GGA-PBEsol predicts that Li2Fe3TeO8 (P63mc) (+1.5% biaxial strain in the (0001) plane) has a magnetization M of 0.95 μB/atom.